Simulation summary

According to optB88-vdW//r2SCAN+rVV10, the reaction SiMe3(NMe2) → SiMe3* + NMe2* (opening one of the surface's Si-Si bonds; SiMe3(NMe2) = (dimethylamino)trimethylsilane) on 2×1-reconstructed Si(100) with both atoms of each dimer terminated by one H apiece (1.18 nm² supercell) (remark: not checked against measurements) has a reaction energy (from the separated reactants to the adsorbed products) of -0.21 eV.
According to RPBE//rev-vdW-DF2, CNC(CH₃)NCHO on Ir(111) (remark: the same calculation in rev-vdW-DF2 missed its lab check) has a formation energy (against CH4(g), NH3(g), H2O(g) and H2(g)) of 6.70 eV.